| Compound | System | Method | Remark | Zr IAO charge (ground state) [e] |
|---|---|---|---|---|
| (100)-oriented orthorhombic Hf0.5Zr0.5O2 on amorphous SiO2 | Zr atom (bonded to 7 O at 2.05 to 2.45 Å; 2.4 Å from the defect's centre; 4.2 Å into the orthorhombic Hf0.5Zr0.5O2 from the interface) at an O vacancy (charge +2; 3.0 Å into the orthorhombic Hf0.5Zr0.5O2 from the interface) in a stack | HSE06 | one small model of the interface; the alloy is an ordered stand-in | 1.60 |